Simulation summary

HSE06 ΔSCF on r2SCAN+rVV10 geometries predicts that a C atom (in C10H26HfN3; bonded to 2 H, N and C; one of 5 alike) of the adsorbed product of the step O-Hf(NEt2)3* → O-Hf(NHEt)(NEt2)2* + CH2=CH2 (earlier: Hf(NEt2)4 binds at O-H and loses NEt2 as HNEt2) on (101) face of alpha-cristobalite SiO2 carrying 4.9 hydroxyls per square nanometre as single silanols (0.61 nm⁻² coverage) (remark: not checked against measurements; the product may have lower forms) has a core-level C 1s binding-energy shift (relative to C bonded to 2 H, N and C in gaseous Hf(NEt2)4) of 0.13 eV.